First-principles data

the reaction Ni(CH2CHCH2)2* → Ni(CH2CHCH2)* + CH2CHCH2* on Al/Ni-terminated NiAl(110) precovered with 10.7 H per nm², 0.94 nm² cell
functional: harmonic transition-state theory on optB88-vdW//rev-vdW-DF2
remark: the same calculation in rev-vdW-DF2 missed its lab check on clean surfaces' barriers; the layer rearranges into a higher form than its reference, and a lower one may exist; may be too fast, as any rise to the separated fragments isn't counted
log10 of the forward rate constant in s⁻¹ (200 °C): 12.8
log10 of the forward rate constant in s⁻¹ (300 °C): 12.8
log10 of the forward rate constant in s⁻¹ (400 °C): 12.9
log10 of the reaction probability per collision from the gas (300 °C, if the layer doesn't block it): 0.0

the reaction TiCpCl3* + Si* → TiCpCl2* + SiCl* on Si/Ti-terminated C54-TiSi2(131) (axes a < b < c)
functional: harmonic transition-state theory on RPBE//rev-vdW-DF2
remark: the barrier may be too low, as DFT didn't follow the whole path
log10 of the forward rate constant in s⁻¹ (200 °C, per site at unit coverages): 6.0
log10 of the forward rate constant in s⁻¹ (300 °C, per site at unit coverages): 7.1
log10 of the forward rate constant in s⁻¹ (400 °C, per site at unit coverages): 7.8
log10 of the backward rate constant in s⁻¹ (300 °C, per site at unit coverages): -0.3

the reaction SiH2I2* → SiHI2* + H* on Si-terminated TaSi2(10-12) precovered with 3.9 N(CH3)2 per nm², 1.53 nm² cell
functional: harmonic transition-state theory on rev-vdW-DF2
remark: this method missed its lab check on clean surfaces' barriers; an adsorbed state may be short-lived; it may split as it lands; the layer rearranges into a higher form than its reference, and a lower one may exist; the barrier may be far too high, as the top wasn't joined to the reactant; no saddle, as the path falls straight to the products
log10 of the forward rate constant in s⁻¹ (200 °C): 6.4
log10 of the forward rate constant in s⁻¹ (300 °C): 7.4
log10 of the forward rate constant in s⁻¹ (400 °C): 8.1

reaction AlH(Cp)* → AlH* + (Cp)* on Al/Co-terminated CoAl(110)
functional: harmonic transition-state theory on r2SCAN+rVV10//rev-vdW-DF2
remark: the same calculation in rev-vdW-DF2 missed its lab check on barriers; an adsorbate's ring lies on the surface, and has nearly left its metal; the slab's lower magnetic state isn't used
log10 of the forward rate constant in s⁻¹ (200 °C): 3.8
log10 of the forward rate constant in s⁻¹ (300 °C): 5.5
log10 of the forward rate constant in s⁻¹ (400 °C): 6.7

transfer of one hydrogen atom from Si3H8* to the surface, leaving SiH3SiH2SiH2*, on CoSi(100) (Co/Si-terminated, 3.4 preadsorbed CH2CHCH2/nm²), 1.17 nm² cell
functional: harmonic transition-state theory on rev-vdW-DF2
remark: this method missed its lab check on clean surfaces' barriers; the layer rearranges into a higher form than its reference, and a lower one may exist; it may split as it lands
log10 of the forward rate constant in s⁻¹ (200 °C): 11.6
log10 of the forward rate constant in s⁻¹ (300 °C): 11.6
log10 of the forward rate constant in s⁻¹ (400 °C): 11.7

scission of surface-bound CH3CH into surface-bound CH3 and CH on the Hf/N termination of HfN(100)
functional: harmonic transition-state theory on optB88-vdW//rev-vdW-DF2
remark: the same calculation in rev-vdW-DF2 missed its lab check on barriers
log10 of the forward rate constant in s⁻¹ (200 °C): -6.9
log10 of the forward rate constant in s⁻¹ (300 °C): -3.4
log10 of the forward rate constant in s⁻¹ (400 °C): -1.0
log10 of the backward rate constant in s⁻¹ (300 °C, per site at unit coverages): -2.7

reaction Ir(CH2CHCHCH2)(Cp)* → Ir(CH2CHCHCH)(Cp)* + H* on Ir(100)
functional: harmonic transition-state theory on RPBE//rev-vdW-DF2
remark: the reactant is unbound in this method, so this means little
log10 of the forward rate constant in s⁻¹ (200 °C): 5.3
log10 of the forward rate constant in s⁻¹ (300 °C): 6.7
log10 of the forward rate constant in s⁻¹ (400 °C): 7.7

reaction Al(iPr-amd)I* → Al(iPr-amd)* + I* on Al-terminated Ni2Al3(10-11), iPr-amd: N,N'-diisopropylacetamidinate
functional: harmonic transition-state theory on rev-vdW-DF2
remark: this method missed its lab check on barriers
log10 of the forward rate constant in s⁻¹ (200 °C): 10.0
log10 of the forward rate constant in s⁻¹ (300 °C): 11.0
log10 of the forward rate constant in s⁻¹ (400 °C): 11.8
log10 of the backward rate constant in s⁻¹ (300 °C, per site at unit coverages): 10.1

Ti(CH3C(CH3)O)* → Ti* + CH3C(CH3)O* on Ti5Si3(0001) (mixed Si/Ti termination)
functional: harmonic transition-state theory on r2SCAN+rVV10//rev-vdW-DF2
remark: the same calculation in rev-vdW-DF2 missed its lab check on barriers; run without spin, with rev-vdW-DF2's change with spin added
log10 of the forward rate constant in s⁻¹ (200 °C): 6.0
log10 of the forward rate constant in s⁻¹ (300 °C): 7.1
log10 of the forward rate constant in s⁻¹ (400 °C): 7.9

loss of one H atom from adsorbed HCOOH to the Rh(100) surface, leaving HCOO* and H*
functional: harmonic transition-state theory on rev-vdW-DF2
remark: this method missed its lab check on barriers
log10 of the forward rate constant in s⁻¹ (200 °C): 10.5
log10 of the forward rate constant in s⁻¹ (300 °C): 11.0
log10 of the forward rate constant in s⁻¹ (400 °C): 11.3
log10 of the backward rate constant in s⁻¹ (300 °C, per site at unit coverages): 4.7
log10 of the reaction probability per collision from the gas (300 °C): 0.0

reaction of 1,3-cyclohexadiene (chd*) to cyclo[CH2CHCHCHCHCH]* + H* on I-covered Mo(110) with 5.3 I per nm², 1.12 nm² cell, chd: 1,3-cyclohexadiene
functional: harmonic transition-state theory on optB88-vdW//rev-vdW-DF2
remark: the same calculation in rev-vdW-DF2 missed its lab check on clean surfaces' barriers; the layer rearranges into a higher form than its reference, and a lower one may exist; may be too fast, as any rise to the separated fragments isn't counted
log10 of the forward rate constant in s⁻¹ (200 °C): 12.7
log10 of the forward rate constant in s⁻¹ (300 °C): 12.8
log10 of the forward rate constant in s⁻¹ (400 °C): 12.9

elementary step Ta(N(CH3)2)5(NH3)* → Ta(N(CH3)2)5* + NH3* on the N-terminated ε-TaN(10-11) surface
functional: harmonic transition-state theory on optB88-vdW//rev-vdW-DF2
remark: the same calculation in rev-vdW-DF2 missed its lab check on barriers
log10 of the forward rate constant in s⁻¹ (200 °C): 8.3
log10 of the forward rate constant in s⁻¹ (300 °C): 8.8
log10 of the forward rate constant in s⁻¹ (400 °C): 9.1

reaction Pt(CH3)(Cp)* → Pt(Cp)* + CH3* on Pt(111)
functional: harmonic transition-state theory on RPBE//rev-vdW-DF2
remark: an adsorbate's ring lies on the surface, and has nearly left its metal
log10 of the forward rate constant in s⁻¹ (200 °C): 4.8
log10 of the forward rate constant in s⁻¹ (300 °C): 6.2
log10 of the forward rate constant in s⁻¹ (400 °C): 7.2

H transfer from adsorbed CH3CH(CH3)NCCH3 to the Ni/Si-terminated NiSi(010) surface (unit cell with b < a < c) to give CH3CH(CH3)NCCH2* and H*
functional: harmonic transition-state theory on optB88-vdW//rev-vdW-DF2
remark: the same calculation in rev-vdW-DF2 missed its lab check on barriers
log10 of the forward rate constant in s⁻¹ (200 °C): 3.1
log10 of the forward rate constant in s⁻¹ (300 °C): 4.7
log10 of the forward rate constant in s⁻¹ (400 °C): 5.9
log10 of the backward rate constant in s⁻¹ (300 °C, per site at unit coverages): 4.8

*SiCl3I → *SiCl2I + *Cl on the Co/Si-terminated CoSi2(110) facet
functional: harmonic transition-state theory on optB88-vdW//rev-vdW-DF2
remark: the same calculation in rev-vdW-DF2 missed its lab check on barriers; a lower path, on which other bonds change too, may exist
log10 of the forward rate constant in s⁻¹ (200 °C): 5.4
log10 of the forward rate constant in s⁻¹ (300 °C): 6.8
log10 of the forward rate constant in s⁻¹ (400 °C): 7.8
log10 of the backward rate constant in s⁻¹ (300 °C, per site at unit coverages): -3.4
log10 of the reaction probability per collision from the gas (300 °C): -3.4

reaction SiH3N(CH3)2* → N(CH3)2* + SiH3* on Si-terminated tetragonal WSi2(112) precovered with 4.8 CH3 per nm², 1.24 nm² cell
functional: harmonic transition-state theory on rev-vdW-DF2
remark: this method missed its lab check on clean surfaces' barriers; the layer rearranges into a higher form than its reference, and a lower one may exist; may be too fast, as any rise to the separated fragments isn't counted
log10 of the forward rate constant in s⁻¹ (200 °C): -0.9
log10 of the forward rate constant in s⁻¹ (300 °C): 1.0
log10 of the forward rate constant in s⁻¹ (400 °C): 2.4
log10 of the reaction probability per collision from the gas (300 °C, if the layer doesn't block it): -13.2